Calculated properties

[DFT-HSE06] Zr2NbCo2 (space group Immm), (001) biaxial strain, ε = +2.4%: volume = 17.1 Å³ per atom
[TM] SrGaTaSe5 (space group C2/c): volume = 26.2 Å³ per atom
[DFT-HSE06] Ba2Zn4Bi3P (space group C222), (001) biaxial strain, ε = +3%: volume = 27.4 Å³ per atom
[optPBE-vdW] C11b FeAl2: volume = 12.9 Å³ per atom
[DFT-PBEsol] CaYPd4Mg2 (space group P-6m2): volume = 19.3 Å³ per atom
[AM05] W2MoCr (space group Fm-3m): volume = 14.5 Å³ per atom
[DFT-HSE06] InTi5 (space group P-6m2), at 10 GPa: volume = 16.8 Å³ per atom
[MACE-MPA-0 (machine-learned potential)] IrRh2Zn (space group Cmmm): volume = 14.2 Å³ per atom
[PET-OMAD-S (machine-learned potential)] MgInCu3Ag (space group R3m): volume = 15.3 Å³ per atom
[DFT-PBEsol] YPdP (space group P6_3/mmc): volume = 18.3 Å³ per atom
[PET-MAD-S 1.6 (machine-learned potential)] NaAlSbH (space group R3m): volume = 23.5 Å³ per atom
[r2SCAN+SOC] Ca2In3Sn (space group Cm): volume = 27.6 Å³ per atom
[optB88-vdW] La2Rh (space group R-3m): volume = 32.5 Å³ per atom
[MACE-MPA-0 (machine-learned potential)] NiAgSn8 (space group C222): volume = 24.8 Å³ per atom
[r2SCAN+rVV10] Fe2CoPtNi2 (space group P4mm), (110) biaxial strain, ε = -1.6%: volume = 11.8 Å³ per atom
[PET-MAD-S 1.6 (machine-learned potential)] ordered Mg0.8Zn0.2O (space group I4/m), (100) biaxial strain, ε = +1%: volume = 9.5 Å³ per atom